rhombohedral SrY2Al9 [R-3m] was studied in r2SCAN meta-GGA, where its density of states within about 0.4 eV of the Fermi level equals 0.417 states/eV per atom.

Within DFT-LDA, the V_Pd[0] defect in monoclinic PdF5 [C2/c] (36-atom supercell) is found to have a density of states within about 0.4 eV of the Fermi level of 0.897 states/eV per atom.

A neutral Ga vacancy (5-fold site) in Ca3Pt2Ga9 [C2/m] (28-atom cell) was studied in GGA-PBEsol, where its density of states within about 0.4 eV of the Fermi level equals 0.354 states/eV per atom.

trigonal Pd2AuTe6 [P-31m] was studied in SOGGA11, where its density of states within about 0.4 eV of the Fermi level equals 0.546 states/eV per atom.

The Pt_Ge[0] defect (site 3 of 3) in triclinic Pd4PtNiGe3 [P1] (27-atom supercell) was studied in r2SCAN meta-GGA, where its density of states within about 0.4 eV of the Fermi level equals 0.439 states/eV per atom.

Within HSE06 hybrid DFT, the V_Mg[0] defect (next to 12 Mg) in hexagonal Mg14MnBi [P-6m2] (32-atom supercell) is found to have a density of states within about 0.4 eV of the Fermi level of 0.386 states/eV per atom, a spin polarisation near the Fermi level of -6.18 %, a net spin moment of the cell of 8.147 μB and a largest spin moment on one atom of 4.606 μB.

Ba3Ti4O9 [R-3m] was studied in r2SCAN-L, where its density of states within about 0.4 eV of the Fermi level equals 0.385 states/eV per atom, its spin polarisation near the Fermi level equals 46.48 % and its largest spin moment on one atom equals 0.787 μB.

The Zr_Sc defect (site 2 of 3) in orthorhombic Sc3Se2 [Pnma] (substituted fraction x = 1/24) was studied in r2SCAN meta-GGA, where its density of states within about 0.4 eV of the Fermi level equals 0.558 states/eV per atom.

Within optPBE-vdW, the Pd_Au defect in orthorhombic Ba2AuCu [Pmc21] (substituted fraction x = 1/8) is found to have a density of states within about 0.4 eV of the Fermi level of 0.670 states/eV per atom.

Within GGA-PBEsol, monoclinic GeSi3C3Sn [Pm] is found to have a density of states within about 0.4 eV of the Fermi level of 0.122 states/eV per atom.

Within r2SCAN meta-GGA, the Y_La defect (next to 1 Bi, 3 Sb and 2 Te) in triclinic La6BiSb3Te2 [P-1] (substituted fraction x = 1/18) is found to have a density of states within about 0.4 eV of the Fermi level of 0.376 states/eV per atom.

Fe substituting for Ni (8-fold site) in Ni5Si3 [P63/mcm] (1 in 20) was studied in HSE06 hybrid DFT, where its density of states within about 0.4 eV of the Fermi level equals 0.245 states/eV per atom.

Ti15Te10Br2 [Cm] (close pair) was studied in GGA-PBEsol, where its density of states within about 0.4 eV of the Fermi level equals 0.756 states/eV per atom and its interaction energy of the pair (negative for attraction) equals -0.002 eV.

Within rMS-RPBEl, a neutral C-on-Al antisite (next to 6 Al and 6 Hf) in Hf3NbAl2C2 [P3m1] (32-atom cell) is found to have a density of states within about 0.4 eV of the Fermi level of 0.347 states/eV per atom.

Within vdW-DF-C09, the V_Pt[0] defect (12-fold site) in tetragonal Pt5TlAs [P4/mmm] (28-atom supercell) is found to have a density of states within about 0.4 eV of the Fermi level of 0.283 states/eV per atom.

Within HSE06 hybrid DFT, CaPt4Ga6 [P-6m2] is found to have a density of states within about 0.4 eV of the Fermi level of 0.309 states/eV per atom.

Within AM05, the Ge_Al[0] defect in hexagonal BaAlGe [P-6m2] (24-atom supercell) is found to have a density of states within about 0.4 eV of the Fermi level of 0.512 states/eV per atom.

The Ca_La defect (17-fold site) in monoclinic La3Ru2Zn9 [C2/m] (substituted fraction x = 1/6) was studied in r2SCAN meta-GGA, where its density of states within about 0.4 eV of the Fermi level equals 0.596 states/eV per atom.

Within GGA-PBEsol, the Ca_i[0] defect in monoclinic Ca3Ag2Al9 [C2/m] (28-atom supercell) is found to have a density of states within about 0.4 eV of the Fermi level of 0.361 states/eV per atom.

tetragonal MnPd6In [P4/mmm] was studied in r2SCAN+rVV10, where its density of states within about 0.4 eV of the Fermi level equals 0.731 states/eV per atom, its spin polarisation near the Fermi level equals -7.64 % and its largest spin moment on one atom equals 4.202 μB.

The N_S defect (site 1 of 2) in monoclinic Nb2S [C2/m] (substituted fraction x = 1/12) was studied in GFN1-xTB (tight binding), where its density of states within about 0.4 eV of the Fermi level equals 1.560 states/eV per atom.

Within r2SCAN meta-GGA, tetragonal ordered W2.5Mo0.5Al [P-4m2] is found to have a density of states within about 0.4 eV of the Fermi level of 0.382 states/eV per atom.

Within TASK, Zr3Pd3Zn2Al [Amm2] is found to have a density of states within about 0.4 eV of the Fermi level of 0.542 states/eV per atom.

YNiSn [P31m] was studied in r2SCAN meta-GGA, where its density of states within about 0.4 eV of the Fermi level equals 0.415 states/eV per atom.